Simulation summary

Compound & Space group & System & Functional & Remark & Result \\
\hline
orthorhombic RbY$_{2}$CuS$_{4}$ & Cmcm & - & an optimally tuned hybrid (PBE-based, with a spin-orbit correction) & - & offset of the lowest direct gap above the band gap, calculated with the optimally tuned hybrid 0.16 eV \\
(110) cubic TiVTc$_{2}$ surface & Fm$\bar{3}$m & - & DFT (r2SCAN) & - & E$_{surf}$ 2.91 J/m2 \\
(001) orthorhombic BaNd$_{2}$S$_{4}$ surface & Pnma & - & DFT (r2SCAN) & 4f levels left out & ionization potential (IP) 5.97 eV \\
LaPS & Pnma & - & r2SCAN+rVV10 & - & mean atomic volume 23.1 Å^3/atom \\
rhombohedral ScHf$_{4}$N$_{5}$ & R$\bar{3}$m & Ca as a dilute alloying solute & DFT (r2SCAN) & - & solution energy of Ca -1.85 eV; Ca dissolution enthalpy under solute-saturated conditions -0.11 eV; Ca solute misfit volume ΔV 3.4 Å³ \\
(110) B2 CaPd surface & - & - & DFT (r2SCAN) & - & O adsorption energy (r2SCAN) -1.53 eV; CO adsorption energy (r2SCAN) -1.42 eV; r²SCAN adsorption energy difference ΔE_O − ΔE_CO -0.116 eV \\
Hf2ZrC3 & P-3m1 & - & DFT (r2SCAN) & - & mean atomic volume 12.7 Å^3/atom \\
orthorhombic V$_{3}$GaC & Cmcm & - & DFT (r2SCAN) & - & elastic shear modulus 93 GPa; Young's modulus 240 GPa \\
MoGe2 & Pnma & - & DFT (r2SCAN) & - & lowest energy change on exchanging the positions of two dissimilar atoms 4.05 eV \\
Mg3Pd4In2 & R-3m & - & r2SCAN+rVV10 & - & weighted surface energy of the Wulff shape 1.366 J/m2; surface area fraction of the dominant form on the equilibrium crystal shape 31 %; flatness of the crystal's equilibrium form 1.01; elongation of the crystal's equilibrium form 1; Wadell sphericity of the Wulff polyhedron 0.95; E$_{f}$ of a 5 nm nanoparticle -0.462 eV per atom \\
orthorhombic CaRhIn & Pnma & - & r2SCAN+rVV10 & - & elastic shear modulus 26 GPa; Young's modulus 71 GPa \\
Mg7NbBe8Si16P32 & I-4 & - & DFT (r2SCAN) & the magnetic order is undecided & net spin moment 0.02 μB/atom \\